Computed values

Mg2CdZnO4 (No. 121), Cu atom occupying a Cd lattice site (CuCd), 1 in 8 / r2SCAN meta-GGA / cell spin magnetic moment: 1 Bohr magnetons
HgO (No. 154), As atom occupying an O lattice site (AsO), 1 in 12 / r2SCAN+D3(BJ)-ATM / cell spin magnetic moment: 1 Bohr magnetons / maximum local spin moment: 0.338 Bohr magnetons
YSc4In3N8 (P2/m), neutral Sc vacancy (site 2 of 2), 32-atom cell / HSE06 hybrid DFT (remark: doubtful) / cell spin magnetic moment: 3 Bohr magnetons
CuZn2P2O8 (No. 2), neutral missing O atom (VO) (site 3 of 4), 26-atom cell / AM05 / cell spin magnetic moment: 0.000 Bohr magnetons / maximum local spin moment: 0.467 Bohr magnetons
Mn3B2O6 (No. 58), S atom occupying an O lattice site (SO) (site 1 of 2), 1 in 24 / GGA-PBEsol (remark: not the ground state) / cell spin magnetic moment: 60 Bohr magnetons / maximum local spin moment: 4.320 Bohr magnetons
GaAl6Sb7 (No. 160), neutral missing Sb atom (VSb) (site 2 of 7), 42-atom cell / HSE06 hybrid DFT (remark: doubtful) / cell spin magnetic moment: 0.500 Bohr magnetons / maximum local spin moment: 0.042 Bohr magnetons
Ga2Al3As4Sb (No. 44), neutral missing Al atom (VAl) (site 3 of 3), 30-atom cell / DFT-LDA (remark: doubtful) / cell spin magnetic moment: 0.000 Bohr magnetons / maximum local spin moment: 0.000 Bohr magnetons
InGaSTe (P-6m2), P substituting for Te, 1 in 8 / vdW-DF2 (remark: doubtful) / cell spin magnetic moment: 0.101 Bohr magnetons / maximum local spin moment: 0.007 Bohr magnetons
Sr4N2BrI (No. 166), C atom occupying a N lattice site (CN), 1 in 8 / MS-PBEl / cell spin magnetic moment: 1 Bohr magnetons
zinc-blende InSb (F-43m), Sr substituting for In, 1 in 16 / GGA-PBEsol (remark: doubtful) / cell spin magnetic moment: 0.388 Bohr magnetons / maximum local spin moment: 0.024 Bohr magnetons
LaYCN2O2 (No. 156), neutral missing La atom (VLa), 28-atom cell / TASK / cell spin magnetic moment: 3 Bohr magnetons / maximum local spin moment: 0.681 Bohr magnetons
Rb2MnBr4 (No. 139), Cl atom occupying a Br lattice site (ClBr) (next to 1 Mn), 1 in 16 / GGA-PBEsol / cell spin magnetic moment: 0.000 Bohr magnetons / maximum local spin moment: 4.352 Bohr magnetons
hexagonal GaN, Cl atom occupying a N lattice site (ClN), 5.56% Cl / HSE06 hybrid DFT (remark: doubtful) / cell spin magnetic moment: 0.250 Bohr magnetons / maximum local spin moment: 0.017 Bohr magnetons
Ba2LaTaO6 (No. 148), Sr atom occupying a Ta lattice site (SrTa), 1 in 4 / r2SCAN meta-GGA / cell spin magnetic moment: 3 Bohr magnetons / maximum local spin moment: 0.415 Bohr magnetons
Sr2ZrTiO6 (C2/m), neutral Ti-on-Sr antisite, 30-atom cell / GGA-PBEsol / cell spin magnetic moment: 1.999 Bohr magnetons / maximum local spin moment: 0.589 Bohr magnetons
Ba3Sc2WO9 (No. 164), neutral missing Ba atom (VBa) (site 1 of 2), 30-atom cell / r2SCAN meta-GGA (remark: doubtful) / cell spin magnetic moment: 2 Bohr magnetons
Sc4InGa3N8 (P3m1), neutral Ga vacancy (site 2 of 3), 48-atom cell / DD-RSH-CAM / cell spin magnetic moment: 3 Bohr magnetons / maximum local spin moment: 0.713 Bohr magnetons
Sc3InAl4N8 (No. 6), O atom occupying a N lattice site (ON) (site 3 of 8), 6.25% O / DFT-LDA (remark: doubtful) / cell spin magnetic moment: 0.156 Bohr magnetons / maximum local spin moment: 0.078 Bohr magnetons
Ga2Al2NP3 (R3m), neutral P vacancy (next to 1 Al and 3 Ga), 32-atom cell / r2SCAN meta-GGA (remark: doubtful) / cell spin magnetic moment: 0.250 Bohr magnetons / maximum local spin moment: 0.028 Bohr magnetons
Bi3O4Br (No. 123), Ge atom occupying a Bi lattice site (GeBi) (8-fold site), 1 in 12 / GGA-PBEsol / cell spin magnetic moment: 0.925 Bohr magnetons / maximum local spin moment: 0.328 Bohr magnetons
K2IrBr6 (C2/m), neutral Br-on-Ir antisite, 36-atom cell / DFT-LDA (remark: doubtful) / cell spin magnetic moment: 0.000 Bohr magnetons
SrTa4O11 (No. 182), Sc atom occupying a Ta lattice site (ScTa) (site 1 of 2), 1 in 8 / GGA-PBEsol / cell spin magnetic moment: 2 Bohr magnetons / maximum local spin moment: 0.130 Bohr magnetons
Mg3N2 (No. 206), Cr atom occupying a Mg lattice site (CrMg), 1 in 24 / SCAN+rVV10 / cell spin magnetic moment: 4 Bohr magnetons / maximum local spin moment: 3.381 Bohr magnetons
Ca3VN3 (No. 63), Cd atom occupying a vanadium lattice site (Cd_{V}), 1 in 4 / r2SCAN meta-GGA / cell spin magnetic moment: 1 Bohr magnetons / maximum local spin moment: 0.365 Bohr magnetons